dried amorphous SiO2, with strained, exposed Si and 1.4 free OH per nm², reaction O-H* + SiH3(NiPr2) → O-SiH3* + HNiPr2 (first ligand exchange), simulation cell of area 1.45 nm² by r2SCAN+rVV10 (remark: not checked against measurements; one patch of a glass that a learned potential made) => reaction energy (from the separated reactants to the separated products) -0.81 eV, reaction energy (from the separated reactants to the separated products, at the best site found) -0.87 eV, reaction energy (from the separated reactants to the adsorbed products, before desorption) -1.51 eV, desorption energy of the gaseous product 0.70 eV
amorphous LaAlO3 network, reaction La-O + HBr → La-Br + H-O of one molecule with one La-O bond, one 2.79 Å bond, chosen for its low-lying saddle point, between the attacked La (bonded to 6 O) and the leaving O (bonded to 4 La, at 87°, 127° and 130° to the bond) by r2SCAN on r2SCAN+rVV10 geometries (remark: the same calculation in r2SCAN+rVV10 missed its lab check on reaction energies; a learned potential made the glass; other bonds change too; the search is unsure in glasses with a metal; the molecule falls apart with no barrier; the attacked bond doesn't fully break) => reaction energy (from the free gas and the empty glass, negative if favourable) -0.62 eV
reaction Hf(N(CH3)2)4(NH)* → Hf(N(CH3)2)3(NH)* + N(CH3)2* on Hf/N-terminated HfN(100) by optB88-vdW//rev-vdW-DF2 (remark: this method puts whole depositions too far uphill) => reaction energy (each species adsorbed separately) -0.26 eV
4H-SiC(0001) surface with each topmost Si atom terminated by one H atom, etch step (*C)3SiH + Cl(g) → (*C)3Si• + HCl(g) (Cl• taking H), in-plane cell area of 0.98 nm² by RPBE//r2SCAN+rVV10 (remark: not checked against measurements; on the hexagonally stacked one of this polytype's two terraces; without the halogen atom's spin-orbit coupling) => reaction energy (from the separated reactants to the separated products) -0.76 eV
rutile SnO2(110), hydroxylated with 4.7 terminal OH/nm² and 4.7 bridging OH/nm², reaction O-ZnCl* + H2O → O-Zn(OH)* + HCl (co-reactant's ligand exchange; following O-H* + ZnCl2 → O-ZnCl* + HCl; the grafted Zn is bonded to one O and one OH of the surface), surface supercell of 1.29 nm² by ωB97M-V//r2SCAN+rVV10 (remark: not checked against measurements; other bonds change too; sensitive to the slab's thickness) => reaction energy (from the separated reactants to the separated products) 0.85 eV
pristine β-Ga2O3(010), etch step *OH + *OH → *O + H2O(g) (H2O forming from OH and a neighbouring OH; once the site has reacted with 2 HCl), in-plane cell area of 1.37 nm² by r2SCAN+rVV10 (remark: not checked against measurements; the initial surface may have a lower form; the surface is metastable, as it has a lower form) => reaction energy (to the separated products) 2.50 eV, reaction energy (to the adsorbed products, before desorption) 1.05 eV
CH3OH(ads) → CH3(ads) + OH(ads) on Ru(10-15) at a 1,3-cyclohexadiene precoverage of 1.2 nm⁻², 1.69 nm² cell, chd: 1,3-cyclohexadiene by r2SCAN+rVV10//rev-vdW-DF2 (remark: not checked against measurements) => reaction energy (each species adsorbed separately) -1.37 eV
loss of cyclopentadienyl from Al(N(CH3)2)2(Cp)* to give Al(N(CH3)2)2* and (Cp)* on the Al termination of Ni2Al3(10-11) by rev-vdW-DF2 (remark: this method puts whole depositions too far uphill; an adsorbate's ring lies on the surface, and has nearly left its metal) => reaction energy (each species adsorbed separately) -0.34 eV
CH3OH(ads) → CH3(ads) + OH(ads) on Cp-precovered Ir(211) (1.6 (Cp) per nm²), A = 1.82 nm² by optB88-vdW//rev-vdW-DF2 (remark: not checked against measurements) => reaction energy (each species adsorbed separately) -1.00 eV
SiBr3(ads) → SiBr2(ads) + Br(ads) on Si-terminated Mo5Si3(110) by RPBE//rev-vdW-DF2 (remark: not checked against measurements) => reaction energy (each species adsorbed separately) -1.40 eV
otherwise unpassivated AlN(10-10) surface, reaction Ga(CH3)2* + H* → GaCH3* + CH4(g) (elimination from an adsorbed fragment; the group's CH3 leaves with the other site's H) at two bonded surface atoms (Al-H and N-Ga(CH3)2), surface supercell of 1.23 nm² by RPBE//r2SCAN+rVV10 (remark: not checked against measurements; the surface rearranged as it relaxed) => reaction energy (to the separated products) 0.38 eV, reaction energy (to the adsorbed products, before desorption) 0.48 eV, desorption energy of the gaseous product -0.10 eV
reaction Sc(Me-amd)3* + H* → Sc(Me-amd)2* + HMe-amd* on Sc/Si-terminated ScSi(010) (axes c < a < b), HMe-amd: N,N'-dimethylacetamidine, Me-amd: N,N'-dimethylacetamidinate by rev-vdW-DF2 (remark: this method puts whole depositions too far uphill) => reaction energy (each species adsorbed separately) 0.46 eV
reaction Ta(N(CH3)2)5(NH2)* + H* → Ta(N(CH3)2)4(NH2)* + HN(CH3)2* on N-terminated ε-TaN(10-11) by rev-vdW-DF2 (remark: this method puts whole depositions too far uphill) => reaction energy (each species adsorbed separately) -1.63 eV
the reaction Ru(Me-amd)2(CO)2* + H* → Ru(Me-amd)(CO)2* + HMe-amd* on Al/Ru-terminated RuAl(110), HMe-amd: N,N'-dimethylacetamidine, Me-amd: N,N'-dimethylacetamidinate by rev-vdW-DF2 (remark: this method puts whole depositions too far uphill) => reaction energy (each species adsorbed separately) -0.32 eV
reaction SiCl4* → SiCl3* + Cl* on Si-terminated PtSi(011) (axes b < a < c) precovered with 5.1 Cl per nm², A = 1.58 nm² by RPBE//rev-vdW-DF2 (remark: not checked against measurements; the surface itself rearranges; the layer rearranges into a higher form than its reference, and a lower one may exist) => reaction energy (each species adsorbed separately) 2.49 eV
clean AlAs(001)-c(4×4)β, reaction PH2C(CH3)3(g) → PHC(CH3)3* + H* (dissociative adsorption) at the two atoms of one dimer (bare As and bare As), the dimer is the middle one of its block, 1.28 nm² cell by RPBE//r2SCAN+rVV10 (remark: not checked against measurements; other bonds change too) => reaction energy (from the separated reactants to the product) 1.64 eV